HISS predicts that Au₂La₃ (space group I4/mmm, tetragonal) has an electronic density of states near the Fermi level (within about 0.2 eV) of 0.809 states/eV per atom.
LDA predicts that 1T-PtSe₂ (space group P-3m1, trigonal) has an electronic density of states near the Fermi level (within about 0.2 eV) of 0.242 states/eV per atom and an average Fermi velocity of 3.774 10⁵ m/s.
r2SCAN predicts that HfVCrN₃ (space group P3m1, trigonal) has an electronic density of states near the Fermi level (within about 0.2 eV) of 0.419 states/eV per atom, a spin polarization near the Fermi level of 15.76 % and a largest local spin magnetic moment μ_spin of 2.348 μ_B.
LDA gives SrGe2P2 (space group R-3m) (+0.75% uniaxial strain along [0001]) an electronic density of states near the Fermi level (within about 0.2 eV) of 0.072 states/eV per atom.
r2SCAN predicts that ZrN (space group P-62m) (on the lattice of ZrO) has an electronic density of states near the Fermi level (within about 0.2 eV) of 0.477 states/eV per atom, a Hill shear modulus of 95.06 GPa, a Young's modulus (Voigt–Reuss–Hill average) of 250.8 GPa, a c11 of 324.6 GPa, a c12 of 215.1 GPa and a c13 of 130.3 GPa. As measured, unstrained ZrN (Fm-3m) has a shear modulus of 160 GPa. As measured, unstrained ZrN (fcc, Fm-3m) has a Young's modulus of 510 GPa.
HSE06 gives CoPdO₂ delafossite an electronic density of states near the Fermi level (within about 0.2 eV) of 0.077 states/eV per atom.
LDA predicts that TlSrO₃ (space group Pm-3m, cubic) (at the lattice parameters of BaTlO₃) has an electronic density of states near the Fermi level (within about 0.2 eV) of 0.514 states/eV per atom.
HSE12 gives NiPdBa₂Sb₂ (space group P-6m2, hexagonal) an electronic density of states near the Fermi level (within about 0.2 eV) of 0.309 states/eV per atom, a spin polarization near the Fermi level of -53.79 % and a largest local spin magnetic moment μ_spin of 1.006 μ_B.
vdW-DF2 gives ordered CrTa₀.₅Nb₀.₅C₂ (space group P2/m, monoclinic) an electronic density of states near the Fermi level (within about 0.2 eV) of 0.508 states/eV per atom, a spin polarization near the Fermi level of 28.55 % and a largest local spin magnetic moment μ_spin of 1.904 μ_B.
PBEsol predicts that A15 V3Sn (space group Pm-3n) (-0.5% biaxial strain in the (111) plane) (remark: doubtful: the average over energy may be far from the value at the Fermi level itself, and can even change the other way) has an electronic density of states near the Fermi level (within about 0.2 eV) of 1.594 states/eV per atom.
HSE06 gives Ti2WAl2 (space group C2/m) an electronic density of states near the Fermi level (within about 0.2 eV) of 0.463 states/eV per atom.
HSE03 gives Mo₂Mg₄N (space group I4/mmm, tetragonal) an electronic density of states near the Fermi level (within about 0.2 eV) of 0.384 states/eV per atom.
r2SCAN+rVV10 predicts that L1₁-ordered CuPt has an electronic density of states near the Fermi level (within about 0.2 eV) of 0.392 states/eV per atom and an average Fermi velocity of 7.957 10⁵ m/s.
HSE06 predicts that SnPt₂U (space group P6₃/mmc, hexagonal) (ε_biax = +2.4% in the (0001) plane, all other strains zero) has an electronic density of states near the Fermi level (within about 0.2 eV) of 0.625 states/eV per atom, a spin polarization near the Fermi level of 8.57 % and a largest local spin magnetic moment μ_spin of 1.998 μ_B.
r2SCAN+D3(BJ) gives V2CAs2 (space group R-3m) (+1.5% biaxial strain in the (0001) plane) (remark: doubtful: the average over energy may be far from the value at the Fermi level itself, and can even change the other way) an electronic density of states near the Fermi level (within about 0.2 eV) of 0.601 states/eV per atom.
r2SCAN gives Al₂SnCo (space group Cmcm, orthorhombic) (at the lattice parameters of CoGaAl₂) an electronic density of states near the Fermi level (within about 0.2 eV) of 0.384 states/eV per atom, a Hill shear modulus of 62.47 GPa, a Young's modulus (Voigt–Reuss–Hill average) of 169.6 GPa, a Poisson's ratio (Hill) of 0.357, a longitudinal sound velocity vl (polycrystalline) of 6.353 km/s and a S-wave velocity of the polycrystalline material of 2.995 km/s.